DFT results

GGA-PBEsol predicts that BaCu2S2 (I4/mmm, #139) (under +5.4% shear between [001] and [100]) has a theoretical minimum direct energy gap of 0.385 eV. In the lab, unstrained BaCu2S2 (α, Pnma) shows a band gap of 2.3 eV. r2SCAN meta-GGA gives Cu3IrCd8 (Pm-3m, #221) a bulk modulus B of 71 GPa. GGA-PBEsol predicts that Y2C3N6 (C2/m, #12) has an enthalpy of formation of -0.88 eV/atom. revM06 predicts that PbMg2As2O8 (R-3, #148) (using the BaMg2As2O8 cell parameters) has a theoretical band-gap energy of 6.76 eV. r2SCAN meta-GGA gives MgCo4Ga3 (P4/mmm) a mean atomic volume of 11.8 Å³/atom. r2SCAN+D3(BJ) gives C9Cl5N (P-1, #2) a hole effective mass mh* harmonically averaged over directions of 2.447 m₀. HISS gives ScFeC2 (Amm2, #38) ((001) plane strained biaxially by -0.8%) a theoretical band-gap energy of 0.00 eV. HSE06 hybrid DFT gives Rb2AgNbO4 (I-42m) a mean atomic volume of 21.0 Å³/atom. evGW@r2SCAN gives C14H16Cl2N2O6 (P-1, #2) (at 1.5 gigapascals) a theoretical minimum direct energy gap of 4.571 eV. mBEEF predicts that Zr2MoTe6 (C2/m, #12) has a density of electronic states g(E) within roughly 0.2 eV on either side of the Fermi level of 0.718 states/eV per atom. r2SCAN meta-GGA gives La3Pd2 (I4/mmm, #139) (remark: doubtful: it relaxed to a cell whose proportions differ from the given one's by over 8%) an enthalpy of formation of -0.61 eV/atom. MACE-MPA-0 (machine-learned potential) predicts that Li9Zn2 (C2/m, #12) has a mean atomic volume of 17.4 Å³/atom. r2SCAN meta-GGA gives La4ZnPdN4 (Cmmm, #65) a density of electronic states g(E) within roughly 0.2 eV on either side of the Fermi level of 0.389 states/eV per atom. DFT-LDA gives In2GaAs3 (C2/m, #12) ((001) plane strained biaxially by +2%) a density of electronic states g(E) within roughly 0.4 eV on either side of the Fermi level of 0.345 states/eV per atom. mBJ gives FeAsP (P2/m, #10) a hole effective mass mh* harmonically averaged over directions of 0.534 m₀. r2SCAN+D3(BJ) gives C10H10F6ClN2P (C2/m, #12) (remark: doubtful: the cell may not be fully relaxed) a theoretical minimum direct energy gap of 4.594 eV.